Computed values

Mg2ZnSeS2 in Cmc21 by G0W0@r²SCAN (with r²SCAN's spin-orbit coupling added) → calculated least direct gap by G0W0 with spin-orbit coupling 4.50 eV, calculated excess of the least direct gap over the band gap by G0W0 with spin-orbit coupling 0.00 eV
rock-salt MgS in Fm-3m by G0W0@r²SCAN → calculated least direct gap by G0W0 with spin-orbit coupling 5.69 eV, calculated excess of the least direct gap over the band gap by G0W0 with spin-orbit coupling 0.92 eV
LiCa4B3N6 in Im-3m, cubic by G0W0@r²SCAN → calculated least direct gap by G0W0 with spin-orbit coupling 4.87 eV, calculated excess of the least direct gap over the band gap by G0W0 with spin-orbit coupling 0.77 eV
RbGe3As3 in Pnma, orthorhombic by G0W0@r²SCAN (with r²SCAN's spin-orbit coupling added) → calculated least direct gap by G0W0 with spin-orbit coupling 1.73 eV, calculated excess of the least direct gap over the band gap by G0W0 with spin-orbit coupling 0.06 eV
Sn5O6 in P21/c, monoclinic by G0W0@r²SCAN (with r²SCAN's spin-orbit coupling added) → calculated least direct gap by G0W0 with spin-orbit coupling 2.73 eV, calculated excess of the least direct gap over the band gap by G0W0 with spin-orbit coupling 0.11 eV
Zn2GaPN4 in I-4, tetragonal by G0W0@r²SCAN (with r²SCAN's spin-orbit coupling added) → calculated least direct gap by G0W0 with spin-orbit coupling 4.67 eV, calculated excess of the least direct gap over the band gap by G0W0 with spin-orbit coupling 0.55 eV
CdGa2GeN4 in I-42m, tetragonal by G0W0@r²SCAN (with r²SCAN's spin-orbit coupling added) → calculated least direct gap by G0W0 with spin-orbit coupling 2.59 eV, calculated excess of the least direct gap over the band gap by G0W0 with spin-orbit coupling 0.00 eV
BaCaSn in Pnma by G0W0@r²SCAN (with r²SCAN's spin-orbit coupling added) → calculated least direct gap by G0W0 with spin-orbit coupling 0.75 eV, calculated excess of the least direct gap over the band gap by G0W0 with spin-orbit coupling 0.06 eV
FeAsTe in P21/c, monoclinic by G0W0@r²SCAN (with r²SCAN's spin-orbit coupling added) → calculated least direct gap by G0W0 with spin-orbit coupling 1.05 eV, calculated excess of the least direct gap over the band gap by G0W0 with spin-orbit coupling 0.07 eV
AlAsSe3 in P21, monoclinic by G0W0@r²SCAN (with r²SCAN's spin-orbit coupling added) → calculated least direct gap by G0W0 with spin-orbit coupling 2.44 eV, calculated excess of the least direct gap over the band gap by G0W0 with spin-orbit coupling 0.07 eV
GeSiTe3 in P-1, triclinic by G0W0@r²SCAN (with r²SCAN's spin-orbit coupling added) → calculated least direct gap by G0W0 with spin-orbit coupling 2.06 eV, calculated excess of the least direct gap over the band gap by G0W0 with spin-orbit coupling 0.29 eV
Mg3WN4 in Pmn21, orthorhombic by G0W0@r²SCAN (with r²SCAN's spin-orbit coupling added) → calculated least direct gap by G0W0 with spin-orbit coupling 5.39 eV, calculated excess of the least direct gap over the band gap by G0W0 with spin-orbit coupling 0.21 eV
AgInTe2 (silver indium telluride) in P-4m2, tetragonal by G0W0@r²SCAN (with r²SCAN's spin-orbit coupling added) → calculated least direct gap by G0W0 with spin-orbit coupling 0.47 eV, calculated excess of the least direct gap over the band gap by G0W0 with spin-orbit coupling 0.00 eV
AsTeSe2 in P1, triclinic by G0W0@r²SCAN (with r²SCAN's spin-orbit coupling added) → calculated least direct gap by G0W0 with spin-orbit coupling 1.86 eV, calculated excess of the least direct gap over the band gap by G0W0 with spin-orbit coupling 0.30 eV
post-perovskite alumina by G0W0@r²SCAN → calculated least direct gap by G0W0 with spin-orbit coupling 7.87 eV, calculated excess of the least direct gap over the band gap by G0W0 with spin-orbit coupling 0.00 eV
spinel zinc gallate in Fd-3m, cubic by G0W0@r²SCAN (with r²SCAN's spin-orbit coupling added) → calculated least direct gap by G0W0 with spin-orbit coupling 5.32 eV, calculated excess of the least direct gap over the band gap by G0W0 with spin-orbit coupling 0.25 eV
monticellite (calcium magnesium orthosilicate) by G0W0@r²SCAN → calculated least direct gap by G0W0 with spin-orbit coupling 8.02 eV, calculated excess of the least direct gap over the band gap by G0W0 with spin-orbit coupling 0.00 eV
AgMg2InS4 in Cm, monoclinic by G0W0@r²SCAN (with r²SCAN's spin-orbit coupling added) → calculated least direct gap by G0W0 with spin-orbit coupling 2.02 eV, calculated excess of the least direct gap over the band gap by G0W0 with spin-orbit coupling 0.01 eV
C6H18B10O2 in P-1 by G0W0@r²SCAN → calculated least direct gap by G0W0 with spin-orbit coupling 8.39 eV, calculated excess of the least direct gap over the band gap by G0W0 with spin-orbit coupling 0.00 eV
Ca9Sn3O2 in P-3m1 by G0W0@r²SCAN (with r²SCAN's spin-orbit coupling added) → calculated least direct gap by G0W0 with spin-orbit coupling 0.78 eV, calculated excess of the least direct gap over the band gap by G0W0 with spin-orbit coupling 0.07 eV
KAg2TaSe4 in Ama2, orthorhombic by G0W0@r²SCAN (with r²SCAN's spin-orbit coupling added) → calculated least direct gap by G0W0 with spin-orbit coupling 2.86 eV, calculated excess of the least direct gap over the band gap by G0W0 with spin-orbit coupling 0.03 eV
ordered Mg0.25Hg0.25Zn0.5Se in I-42m, tetragonal by G0W0@r²SCAN (with r²SCAN's spin-orbit coupling added) → calculated least direct gap by G0W0 with spin-orbit coupling 2.16 eV, calculated excess of the least direct gap over the band gap by G0W0 with spin-orbit coupling 0.00 eV
Sr6Si2O in P21/c, monoclinic by G0W0@r²SCAN (with r²SCAN's spin-orbit coupling added) → calculated least direct gap by G0W0 with spin-orbit coupling 0.81 eV, calculated excess of the least direct gap over the band gap by G0W0 with spin-orbit coupling 0.05 eV
Ba8In6O17 in C2/m, monoclinic by G0W0@r²SCAN (with r²SCAN's spin-orbit coupling added) → calculated least direct gap by G0W0 with spin-orbit coupling 2.06 eV, calculated excess of the least direct gap over the band gap by G0W0 with spin-orbit coupling 0.00 eV